formula & symmetry & functional & ΔEf [eV atom⁻¹] \\
\hline
ScTiB2Cl2 & P3m1, trigonal & PBEsol & -1.43 \\